ωB97X-D3(BJ) predicts that the TS for gas-phase protolytic ligand exchange between ReF6 and (CH3)2NNH2 forming Re(CH3N(CH3)NH)F5 with release of HF (doublet PES) has a r_H–F (forming bond) of 1.20 Å and a BO_Mayer(H–F) of the forming bond of 0.44. PBEsol gives the band of the antisymmetric Mo-Cl stretch of Cl bonded to Mo and Ru (one mode per cell) at the reacting site after the step MoCl3* → MoCl2* + Cl* (earlier: MoCl5 dissociates at its bond to Cl, then the fragment gives Cl to the face) on adsorbate-free Ru(0001) (1.0 nm² per periodic cell) (remark: not checked against measurements; other bonds also changed, which the equation doesn't show; the product may have lower forms) an IR intensity per cell from the dynamic dipole normal to the surface of 0.1 km/mol. ωB97M-V/SMD//B3LYP-D4 gives Si-Si scission by NH2O⁻(aq) (Si model cluster: SiH(SiH3)(OH)-SiH3) (1 M etchant, 3 more waters treated explicitly, associative channel) (remark: this method missed its lab check) a free energy of the pre-reaction complex with respect to the isolated reactants at 25 °C of -17.9 kJ/mol, a free energy of TS1 (Si–O formation with H transfer) relative to the isolated reactants at 25 °C of 9.2 kJ/mol, a G(first intermediate, adduct) − G(separated reactants) at 25 °C of -15.9 kJ/mol, a ΔG_TS2 (Si-Si breaking, T = 25 °C, relative to the free reactants) of 10.1 kJ/mol, a Gibbs free energy change at 25 °C from the separated reactants to the second intermediate, with the bond broken and a new group bonded to the central atom of -6.2 kJ/mol and a ΔG(separated reactants → H-transfer TS3) at 25 °C of -5.1 kJ/mol. DD-r2SCAN gives the (N_O–Hf_Ge) defect complex in alpha-quartz GeO2 (lowest-energy structure taken separately for each charge) (remark: the pair may not be bound; not checked against measurements) a (0/+) CTL above the VBM of 3.53 eV, a pressure coefficient of the (+1/0) charge transition level with respect to the valence band edge of 41 meV/GPa and a pressure coefficient of the (+1/0) transition level relative to the conduction band, as depth below the CBM of 6 meV/GPa. transition-state theory on HSE06-D3(BJ)//r2SCAN+rVV10 predicts that the reaction O-H* + O-Cu(dmap)* → (O)2Cu* + Hdmap (later ligand exchange; following O-H* + Cu(dmap)2 → O-Cu(dmap)* + Hdmap; the grafted Cu is bonded to one O of the surface; dmap = 1-dimethylamino-2-propoxo) on OH-terminated amorphous SiO2 (4.1 OH/nm²) (in-plane supercell area 1.45 nm²) (remark: r2SCAN+rVV10 missed its lab check on barriers; may be largely strain; one patch of a glass that a learned potential made; the products lie above the transition state) has a log10 of the rate constant in s⁻¹ from the start of the path at 100 °C of 11.6, a log10 of the rate constant in s⁻¹ from the start of the path at 200 °C of 11.9, a log10 of the rate constant in s⁻¹ from the start of the path at 300 °C of 12.1 and a log10 of the rate constant in s⁻¹ from the start of the path at 400 °C of 12.2. r2SCAN predicts that Zr-for-Al substitution at the Σ5 (310)[001] symmetric tilt grain boundary in RhAl of CsCl type (solute swapped for an Al atom 1.3 Å from the plane of the boundary, one per 0.84 nm² of boundary area) (remark: not checked against measurements) has a bulk-to-segregation-site energy difference for the solute, substitutional in bulk RhAl as reference (negative = exothermic segregation) of -0.31 eV. DD-RSH-CAM gives N_i in AlGa7As8 (F-43m) (chemically ordered alloy) a shortest N–As bond length, q = 0 of 1.80 Å and a shortest N–Al bond length, q = -1 of 1.82 Å. HSE06 gives Sc_Zr in antiferroelectric ZrPbO3 (remark: this charge state isn't settled) a shortest Sc–O bond length, q = +3 of 2.04 Å, a magnitude of the Sc displacement from its lattice site for defect charge +3 of 0.07 Å, a shortest Sc–O bond length, q = -1 of 2.04 Å and a magnitude of the Sc displacement from its lattice site for defect charge -1 of 0.02 Å. PBEsol on rescaled r2SCAN geometries gives Cl trapped at a vacancy of V in V2AlC (P63/mmc) (Cl next to 3 V, one Al atom moved from its own site to a site of V, including the vacancy's formation, Cl taken from Cl2 gas, removed V referred to the pure element) (remark: not checked against measurements) a solution energy without ZPE correction of 3.04 eV and a solution energy including r2SCAN zero-point energy of 3.07 eV. r2SCAN on HSE06 geometries gives Si on Hf's site next to W on Hf's site in HfZrO4 (Pc) (polar orthorhombic phase, Hf and Zr in alternate (001) planes, charge 0, spin 1, about C1 symmetry, nucleus: W with 7 O at 1.97 to 2.37 Å, part of the defect and with the most spin) an integrated spin magnetization in the atom's Voronoi volume of 1.444 electrons. RPBE on rescaled rev-vdW-DF2 geometries predicts that C diffusion into the Ni/Si-terminated NiSi(010) surface (cell convention b < a < c, C, 1.7 nm⁻², most stable site with depth d ≤ 2.15 Å → most stable site with 2.15 Å ≤ d ≤ 4.3 Å) (remark: not checked against measurements; a host atom moved far off its site; the saddle leads to a state with a displaced host atom) has an overall ΔE‡ (no ZPE correction) of 1.59 eV. LDA gives polar orthorhombic (Pca21) Hf0.5Zr0.5O2 with N on 3.12% of the anion sites and compensating vacancies on 1.56% of the O sites ((001) film at -2% biaxial strain, one quasi-random Hf16Zr16O61N2 cell) (remark: not checked against measurements) a lattice constant a of 5.090 Å, a unit-cell edge b of 4.899 Å and a lattice constant c of 5.105 Å. r2SCAN+rVV10 predicts that the reaction Si-O + CH3OH → Si-OCH3 + H-O of one molecule with one Si-O bond in amorphous La2Si2O7 (at one 1.63 Å bond picked for a low transition state and for a low product, with the attacked Si bonded to 4 O, and the leaving O to 1 Si and 2 La at angles of 100° and 130° to the bond, in the product) (remark: a learned potential made the glass; other bonds change too) has a net charge on the attacked Si by Bader partitioning of 3.21 e, an AIM charge on the departing oxygen atom of -1.31 e, a Bader charge on the O atom of the molecule of -1.38 e and a partial charge (Bader) on the transferred H of 0.61 e. DD-PBE0 on HSE06 geometries predicts that Mn_Zr in m-ZrO2 (charge 0, spin 3/2, about C1 symmetry, nucleus: O with 1 Mn at 2.03 Å and 3 Zr at 2.18 to 2.29 Å, 2.03 Å from the atom with the most spin) has a ¹⁷O isotropic hyperfine coupling constant of 0.93 MHz, an A_dip(¹⁷O) (A∥ = A_iso + 2A_dip) of 1.97 MHz, a ¹⁷O NQCC of -3.53 MHz and an integrated spin magnetization in the atom's Voronoi volume of -0.018 electrons. rev-vdW-DF2 predicts that the reaction CH4* → CH3* + H* on Si-terminated tetragonal WSi2(112) precovered with 4.8 CH3 per nm² (1.24 nm² cell) has a C-H bond length in the transition state (breaking bond) of 1.50 Å, an imaginary frequency of the transition state (magnitude, rigid slab) of 1392 1/cm, a q_Bader(ads) at the TS of -0.42 e and a ZPE correction to the forward barrier of -0.13 eV. r2SCAN with semicore states predicts that a Ga atom (bonded to 4 O at 1.81 to 1.90 Å) in gallium zinc oxide (amorphous, 1 Ga per 2 Zn) (pristine, quenched model 6) (remark: such values missed their lab check; a learned potential made the glass) has a ⁷¹Ga quadrupole coupling C_Q (eQV_zz/h) of 18.5 MHz. PBEsol on HSE06 geometries gives F on O's site next to Y on Hf's site in HfSiO4 (I41/amd) (charge -1, spin 1/2, about Cs symmetry, nucleus: Si with 4 O at 1.64 to 1.68 Å, 2.89 Å from the atom with the most spin) (remark: this charge is never the stable one; the isotropic part lacks core polarization) an A_iso(²⁹Si) of -39.1 MHz and an axial spin-dipolar term b of the ²⁹Si A-tensor (A∥ = a_iso + 2b) of -8.00 MHz. HSE06 gives Fe_La in hexagonal La2O3 (P-3m1) (charge +3, spin 2, about C1 symmetry, nucleus: O with 5 La at 2.61 to 2.81 Å and 4 O at 2.87 to 2.95 Å, 3.43 Å from the atom with the most spin) (remark: this charge is never the stable one; a lower, rearranged state exists) an atomic p spin population ρ_p (PAW sphere) of 0.709 electrons. ωB97X-D3(BJ) gives the gas-phase protolysis PtF6 + PH3 → Pt(PH2)F5 + HF a Pt–F interatomic distance for the bond that reacts in the first reactant of 1.82 Å, a Pt–F Mayer bond order in the first reactant (reacting bond) of 0.93, a Hirshfeld atomic charge on platinum in reactant 1 of 1.05 e, a bond distance d(H–P) (reactant 2, reacting bond) of 1.42 Å and a Mayer bond order (MBO) of the reactive H–P bond in the second reactant of 0.98. TASK gives a V_N–H pair near the Al2SiO5/GaN(0001) heterointerface (Ga-face GaN(0001)/Al2SiO5, interface no. 1, 1.5 Å on the GaN side) (remark: one site in one model; shallow levels aren't counted; the passivant doesn't stay bonded at the defect; includes a wider rearrangement of the stack; its depth differs with its charge) a thermodynamically stable charge state for E_F at the GaN valence band maximum of 4 e and a stable charge q at the GaN conduction-band edge Fermi level position of -1 e. DD-RSH-CAM predicts that P_Se in Zn4SeS3 (P-43m) (chemically ordered alloy) has a shortest P–S bond length, q = +3 of 2.13 Å, a magnitude of the P displacement from its lattice site for defect charge +3 of 1.61 Å, a shortest P–S bond length, q = +1 of 2.20 Å, a magnitude of the P displacement from its lattice site for defect charge +1 of 0.87 Å, a shortest P–Zn bond length, q = 0 of 2.35 Å and a magnitude of the P displacement from its lattice site for defect charge 0 of 0.04 Å. PBEsol on HSE06 geometries predicts that Mo on In's site next to interstitial O in bixbyite In2O3 (Ia-3) (charge 0, spin 1/2, on the In site with 6 O at a mean 2.19 Å, about C1 symmetry, nucleus: Mo with 7 O at 1.80 to 2.38 Å, part of the defect and with the most spin) has an integrated spin magnetization in the atom's Voronoi volume of 0.587 electrons. LDA gives tetragonal (P42/nmc) ZrO2 with Y on 6.25% of the cation sites and Mo on 3.12% of the cation sites (stress-free, one quasi-random Zr29Y2MoO64 cell) (remark: the same calculation in r2SCAN+rVV10 missed its lab check) an energy relative to the polar o-phase (Pca2_1) of -18.9 meV per formula unit. PBEsol gives randomly distributed substitutional I on W sites in W (Im-3m) (defect-to-lattice-site ratio 6.0:100) a typical I–I NN distance of 3.37 Å, a typical separation of I from its nearest W neighbour of 2.71 Å and a typical W–W NN distance of 2.69 Å.